crystal & space group & case & functional & remark & result \\
\hline
dangling bond on a silicon atom with two Si and one O nearest neighbors, in the vicinity of the HfO2/Si(001) interface & - & 0.4 Å into the Si from interface 1, the upper (001) face of Si against HfO2, total charge 0, reaction: Si-H + NH3 → Si-NH2 + H2 & r2SCAN + transition-state theory with a kT/h prefactor & one path at one site in one model; the products have a lower arrangement; not checked against measurements & log10(k_rev/s⁻¹) with zero-point energy correction at 125 °C -7.6; log10(k_rev/s⁻¹) with zero-point energy correction at 400 °C 1.0 \\
amorphous In-Ga-Zn oxide (In:Ga:Zn = 1:3:6) & - & O atom (bonded to 2 Ga and 2 Zn; to 1 Ga and 2 Zn without the defect; 3.80 Å from the defect) at an O vacancy with one H 3.6 Å away (charge -1; as H on metal; the missing O was bonded to 4 Zn; the metals nearest to the vacant site are Zn at 1.6 Å, In at 1.6 Å, Zn at 1.9 Å, Zn at 3.3 Å and Zn at 3.5 Å) & HSE06 on r2SCAN geometries & such values missed their lab check; a learned potential made the glass; metals trap two of the electrons, and in HSE06 such forms are almost never as stable as charge +1 & ¹⁷O QCC (C_Q) 2.00 MHz \\
vitreous GeS2 & - & one CO2 molecule, static geometry at the minimum-energy site of one simulation cell, centre 2.67 Å from the closest atom of the guest-free glass, closest contact O···Ge = 2.52 Å & r2SCAN+rVV10 & a learned potential made the glass & highest harmonic vibrational wavenumber of the guest in the rigid glass 2400 cm⁻¹; 2nd highest harmonic normal-mode frequency of the gas species with the glass network fixed 1350 cm⁻¹; guest harm. vib. freq. (3rd highest, glass fixed) 630 cm⁻¹; harmonic vibrational frequency of the guest's 4th highest mode with the glass atoms frozen 550 cm⁻¹; harmonic vibrational frequency of the guest's 5th highest mode with the glass atoms frozen 170 cm⁻¹; harmonic vibrational frequency of the guest's 6th highest mode with the glass atoms frozen 110 cm⁻¹ \\
Fe_In near the a-HfO2/a-In3GaZn2O8 interface & - & 6-coordinated site (all O) in amorphous In3GaZn2O8, 0.7 Å away from interface 2 & r²SCAN & one site in one model; the glass itself may hold the carrier; includes a wider rearrangement of the stack & E_t − E_v (+1/0), a-In3GaZn2O8 0.95 eV \\
S3SeZn4 & P-43m & Pd replacing Zn (PdZn), alloy with an ordered atomic arrangement & HSE06 & a charge may not be stable & minimum stable charge state -2 e \\
CoSi (cobalt monosilicide) & P2_13 & randomly placed interstitial O atoms, 3.1 per 100 host sites, ferromagnetic initial configuration, static lattice, directionally averaged & LDA + Kubo-Greenwood on PBEsol geometries & not checked against measurements; unreliable and perhaps mostly an artifact, as the method gives even the perfect crystal a sizable resistivity; the host has few or slow carriers, so it may be off severalfold & spin-resolved residual resistivity for spin aligned with the starting magnetization 1000 micro-ohm cm; spin-down residual resistivity (spin antiparallel to the initial moments) 1000 micro-ohm cm \\
O vacancy near the interface of SiO2 on Si0.75Ge0.25(110) at the in-plane lattice constant of Si & - & 2-coordinated site (all Si) in amorphous SiO2, 3.4 Å away from interface 2 & r²SCAN & one site in one model; one charge is only metastable; its rebonding leaves an atom further out short of a bond; the same calculation in HSE06 missed its lab check & E(+2/0) − E_V, with E_V of Si0.75Ge0.25 -0.62 eV \\
hydroxylated monoclinic-phase ZrO2(001) at 7.5 bridging OH per nm² & - & reaction O-H* + ZnEt2 → O-ZnEt* + C2H6 (first ligand exchange), simulation cell of area 1.07 nm² & r2SCAN+rVV10 & not checked against measurements & E_ads before reaction (negative = bound) -1.17 eV; ΔE_rxn (separated reactants → separated products) -2.07 eV; reaction energy from separated reactants to separated products at the most favorable site found -2.13 eV; E(adsorbed products before desorption) − E(separated reactants) -2.26 eV; desorption energy E_des of the gaseous product 0.19 eV \\
amorphous sp²-bonded BN & - & reaction B-N + HCl → B-Cl + H-N of one molecule with one B-N bond, at one 1.46 Å bond picked as typical, with the attacked B bonded to 3 N, and the leaving N to 3 B at angles of 121° and 129° to the bond & PBE0-D3(BJ) on r2SCAN+rVV10 geometries & the same calculation in r2SCAN+rVV10 missed its lab check on reaction energies; the glass is a bond-switching model; the molecule splits at another bond first & overall reaction energy from the free gas molecule and guest-free glass to the product (negative if downhill) 0.07 eV \\
Ge(111) with one F bonded to every outermost Ge atom & - & etch step (*Ge)GeF3 + HCl(g) → *GeH + GeClF3(g) (HCl breaking the last Ge-Ge back bond; once the site has reacted with 2 F2), cell area 1.25 nm² & r2SCAN+rVV10 & an adsorbed atom starts beneath the surface & zero-point vibrational energy correction to the adsorption energy before reaction 0.06 eV \\
hydroxylated (-111)-oriented monoclinic HfO2 surface with 2.3 × 10¹⁴ terminal and 2.3 × 10¹⁴ bridging OH per cm² & - & band of the Mo-O stretch of O bonded to three Hf and Mo (mixed with the symmetric Mo-F stretch of F bonded to Hf and Mo; one mode per cell) at the reacting site after the step O-H* + MoF6 → O-MoF5* + HF, simulation cell of 1.3 nm² & rev-vdW-DF2 & such values missed their lab check in r2SCAN+rVV10; other bonds also changed, which the equation doesn't show; the product may have lower forms & vibrational frequency in the harmonic approximation 533 cm⁻¹ \\
the aqueous cleavage of the B-O bond of [B(OH)F2-OSiH3]⁻ (a cluster model of borosilicate glass) by HF with H3O⁺ & - & 3 further explicit waters, etchant at 1 mol/L, its parts already together, dissociative path & DLPNO-CCSD(T)/CBS//B3LYP-D4 plus ωB97M-V/SMD solvation & this method missed its lab check; the change with temperature is unreliable & log10 k (Eyring, per bond, k in s⁻¹, 80 °C, 1 M preassociated etchant) 5.3 \\
distorted form of the adsorbate-free c-TaN(100) surface & - & O atom (bonded to C and Si) of intact adsorbed Si(OEt)4, coverage = 0.65/nm2 & r2SCAN ΔSCF on r2SCAN+rVV10 geometries & not checked against measurements; the thin slab distorts; the surface is metastable, as it has a lower form; the slab is probably too thin, so it may be 0.4 eV off; the hole is probably overscreened in this small cell & core-level O 1s binding-energy shift (relative to O bonded to C and Si in gaseous Si(OEt)4, after adding the adsorbate-free surface's work function) -0.77 eV; final-state (screening) part of the O 1s shift (relative to O bonded to C and Si in gaseous Si(OEt)4, after adding the adsorbate-free surface's work function) -1.70 eV \\
interstitial hydrogen in low-density amorphous InGaZnO4 (4.75 g/cm³) & - & - & DD-PBE0 & a learned potential made the glass; not checked against measurements; in r2SCAN it would probably ionise first at some sites; a larger cell would probably lower r2SCAN's barrier at some sites & σ over sites of the lowest single-hop barrier for metal-bonded H to hydroxyl, charge -1 0.37 eV \\
Ta(CH3)3Cl2* → Ta(CH2)(CH3)2Cl2* + H* on Cl-precovered, Si-terminated TaSi2(10-12) (7.9 Cl/nm²) & - & A = 1.53 nm² & rev-vdW-DF2 & the surface itself rearranges; counts from the reactant's rearranged layer; the top may be too high, as its layer is in a higher form than the reactant's; may include a further rebuilding of the surface & stretched C-H bond length in the TS geometry (bond breaking) 1.57 Å; magnitude of the imaginary vibrational wavenumber at the saddle point, slab kept rigid 1363 cm⁻¹; net Bader charge of the adsorbate at the transition state -0.56 e; zero-point energy contribution to the forward activation barrier -0.17 eV \\
AlN (aluminum nitride) & - & Li–Ge defect pair (LiAl–GeAl), charge -1, atom: Ge with 4 N at 1.82 to 1.90 Å, part of the defect & r2SCAN ΔSCF & such values missed their lab check & Ge 2p core-level binding energy shift relative to substitutional Ge on the Al site in charge state +1 -1.18 eV; Ge 2p initial-state CLS vs. Ge_Al (q = +1) -1.18 eV; final-state relaxation contribution to the Ge 2p BE shift (reference: Ge on the Al sublattice at charge +1) 0.00 eV \\
the reaction AlH(CH3)2* → AlH(CH3)* + CH3* on Al-terminated γ-TiAl(110) precovered with 10.2 CH3 per nm² & - & 1.37 nm² cell & RPBE//rev-vdW-DF2 & the layer has a lower arrangement that the search missed; the surface itself rearranges; the layer rearranges into a higher form than its reference, and a lower one may exist; may include a further rebuilding of the surface & transition-state energy referenced to the vapor-phase reactant 3.85 eV \\
reaction Rh(C2H4)2(acac)* → Rh(C2H4)2* + acac* on Rh(111) precovered with 7.6 CO per nm² & - & 1.57 nm² cell, acac: acetylacetonate & rev-vdW-DF2 & this method missed its lab check on clean surfaces' barriers; the barrier may be far too high, as the path may not begin at the reactant's lowest pose; DFT didn't follow the whole path & activation barrier relative to the adsorbed reactant 1.13 eV; transition-state energy referenced to the vapor-phase reactant -0.66 eV; change in transition-state energy from the clean surface, with both energies relative to the gas 1.36 eV \\
(0001)-oriented α-Al2O3 with a hydroxylated surface (15.3 bridging OH sites/nm²) & - & band of the C-O stretch of CO bonded to Ru (the lower in wavenumber of 2 such; one mode per cell) at the reacting site after the step Ru(dmbd)(CO)3 → Ru(dmbd)(CO)2* + CO (dmbd = 2,3-dimethylbutadiene), simulation cell of 1.4 nm² & r2SCAN+rVV10 & the product may have lower forms & average length of the bonds undergoing the stretching vibration 1.158 Å; interatomic force constant along the bond axis, from the Cartesian Hessian 95.1 eV/Å² \\
amorphous multicomponent oxide with In, Ga and Zn cations in a mole ratio of 5:1:6 & - & O atom (bonded to 3 In and 1 Ga at 2.09 to 2.23 Å), undefected host, quenched structure no. 6 & LAK on r2SCAN geometries & such values missed their lab check; a learned potential made the glass & ¹⁷O QCC (C_Q) -2.06 MHz \\
the aqueous cleavage of the Ge-O bond of Ge(OGeH3)(OH)2-OGeH3 (a cluster model of GeO2) by OH⁻ & - & 3 further explicit waters, etchant at 1 mol/L, associative path & r2SCAN-D4/SMD//B3LYP-D4 & this method missed its lab check & maximum Gibbs energy rise from the reactants or any minimum to a later transition state at 25 °C 32.3 kJ/mol; log10 of the reaction rate per bond in 1/s from the Eyring equation at 25 °C with 1 M etchant 7.1 \\
W & Im-3m & ordered alloy with Si on 1 of 16 W sites, neutral W15Si cell of symmetry Pm-3m & PBEsol & - & average lattice constant a (per host unit cell) 3.139 Å \\
clean Au(111) & - & Si atom (in ClH2Si; bonded to 2 H and Cl, and to Au of the surface) of the adsorbed product of the step SiH2Cl2 → SiH2Cl* + Cl*, coverage = 0.86/nm2 & PBEsol ΔSCF on r2SCAN+rVV10 geometries & its lab check passed, but had no case like this; the real surface's full reconstruction is left out; the product may have lower forms & Si 2p3/2 binding energy (referenced to the Fermi level, calibrated to one measured line) 100.05 eV \\
atomic O adsorbed on Ru(10-15) precovered with 2.2 tmm per nm² & - & 1.35 nm² cell, tmm: trimethylenemethane & r2SCAN+rVV10//rev-vdW-DF2 & the same calculation in rev-vdW-DF2 missed its lab check on clean surfaces; the layer rearranges into a lower form than its reference; the search may have missed a lower arrangement of the layer & energy of formation from H2O(g) and H2(g) -0.92 eV; weakening of adsorption relative to the clean surface (positive if weaker) -0.09 eV \\
amorphous InGaZn4O7 with an amorphous Al2O3 overlayer & - & O atom (bonded to 2 Al at 1.77 to 1.90 Å and 1 Ga at 1.86 Å; 0.4 Å into the amorphous Al2O3 from the interface) in a stack & r2SCAN ΔSCF on HSE06 geometries & atoms' shifts narrowly missed their lab check; one small model of the interface & O 1s BE shift (reference: mean peak position inside the amorphous Al2O3 film) 0.68 eV \\
Al (aluminum) & Fm-3m & adsorbed atomic F on the (111) surface, non-reconstructed (332) vicinal, 13.1 Å terraces separated by close-packed type-B steps with triangular microfacets, F at the step in 2-fold coordination with edge Al, F–F spacing 8.5 Å along the step & r2SCAN+rVV10 on rescaled PBEsol geometries & not checked against measurements & energy relative to the most stable terrace site -0.30 eV \\
amorphous ternary oxide containing indium and gallium in a mole ratio of 1 to 2 & - & O atom (bonded to 1 In and 2 Ga; 3.93 Å from the defect) at an O vacancy holding one H (charge -1; as H on metal; the missing O was bonded to 2 In and 1 Ga; nearest metals In at 1.9 Å, In at 1.9 Å, Ga at 1.9 Å, In at 3.3 Å and Ga at 3.5 Å) & LAK on r2SCAN geometries & such values missed their lab check; a learned potential made the glass; metals trap two of the electrons, and in HSE06 such forms are almost never as stable as charge +1 & ¹⁷O QCC (C_Q) 4.31 MHz \\
cubic aluminum phosphide & - & Fe replacing Al (FeAl), defect conc. 1E20/cm³, zero charge, 5 unpaired e⁻ & PBEsol (partly with r2SCAN force constants) + T-matrix and Boltzmann transport & the same calculation in r2SCAN missed its lab check; leaves out scattering by the defect's spin or reorientation & average mass-only phonon-defect scattering rate at 1 THz 0.052 ns⁻¹; average mass-only phonon-defect scattering rate at 1.5 THz 0.34 ns⁻¹; average mass-only phonon-defect scattering rate at 2 THz 1.6 ns⁻¹; average mass-only phonon-defect scattering rate at 3 THz 31 ns⁻¹; average mass-only phonon-defect scattering rate at 4 THz 34 ns⁻¹; average mass-only phonon-defect scattering rate at 6 THz 20 ns⁻¹ \\
Pb adatom on Cu(110) & - & - & RPBE & the same calculation in r2SCAN+rVV10 missed its lab check on metal adatoms & adsorption energy relative to the free atom (negative = bound) -3.150 eV \\
dissociation of adsorbed AlH2(acac) into adsorbed AlH2 and adsorbed acetylacetonate on the (111) surface of Pt & - & acac: acetylacetonate & harmonic transition-state theory on r2SCAN+rVV10//rev-vdW-DF2 & the same calculation in rev-vdW-DF2 missed its lab check on barriers; a bond is so stretched that an adsorbate may be little more than its pieces; the path may rise further; only an estimate, as no saddle converged; further bonds break past the saddle & log10 of the reverse rate constant in s⁻¹ at 300 °C, per site at unit coverages -1.4 \\
orthorhombic antimony selenide & - & O interstitial (O_{i}) & HSE06 & - & shortest O–Se separation, defect charge +2 1.81 Å; shortest O–Se separation, defect charge 0 1.79 Å; shortest O–Sb separation, defect charge -2 2.08 Å \\
C-substituted AlP (F-43m, 3.12% C occupancy on the Al site, 7.6×10²⁰ cm⁻³) & - & periodically repeated neutral dopants, lattice constants fixed at the undoped r2SCAN values, no SOC & TASK on r2SCAN geometries & not checked against measurements & C contribution to the conduction band minimum 3.5 %; E_c(minority spin) − E_c(majority spin) 0.055 eV \\